DFT results

Ba$_{3}$BiO$_{5}$ (#83) by r²SCAN+rVV10 → volume per atom 19.1 Å³ per atom